Compound, System, Theory, Remark, ⁶⁷Zn quadrupolar coupling constant C_Q [MHz], η (EFG)
amorphous InGaZnO4 quenched at 270 K/ps, "Zn atom (bonded to 2 O and 2 H; to 3 O without the defect; 1.61 Å from the defect) at an O vacancy holding two H (charge 0; as two H on metals; the missing O was bonded to 3 Zn; nearest metals Zn at 1.6 Å, Zn at 2.1 Å, Zn at 2.3 Å, Zn at 3.1 Å and In at 3.7 Å)", r²SCAN, such values missed their lab check; a learned potential made the glass, 26.9, 0.37